At the PBE+D3(BJ) level, ZrLaBr2 (space group R3m) (-1% biaxial strain in the (0001) plane) shows an average band velocity magnitude at E_F of 1.035 10⁵ m/s, a strain-induced change in total energy of 1.259 meV per atom and an avg. in-plane stress (+ = tension) of -0.761 GPa.
According to DFT-PBE, Mn2SeTe (space group P-6m2) (-3.6% uniaxial strain along [0001]) has an average band velocity magnitude at E_F of 3.067 10⁵ m/s and a max. atomic spin moment m_s of 3.763 μB.
At the optB88-vdW level, PtSTe (space group R3m) shows an average band velocity magnitude at E_F of 2.995 10⁵ m/s.
According to PBE+D3(BJ), TiSSe (space group R3m) has an average band velocity magnitude at E_F of 2.029 10⁵ m/s.
At the WC level, In3La (space group Pm-3m) (remark: doubtful) shows an average band velocity magnitude at E_F of 5.823 10⁵ m/s.
At the DFT-PBEsol level, ytterbium (space group P6_3/mmc) shows an average band velocity magnitude at E_F of 1.029 10⁵ m/s.
At the DFT-PBEsol level, GaInNSb (space group P3m1) (-2% biaxial strain in the (0001) plane) (remark: doubtful) shows an average band velocity magnitude at E_F of 4.799 10⁵ m/s and a strain-induced change in total energy of 6.789 meV per atom.
According to DFT (LDA), hafnium mononitride (space group P6_3/mmc) (-3% biaxial strain in the (0001) plane) (remark: doubtful) has an average band velocity magnitude at E_F of 5.224 10⁵ m/s.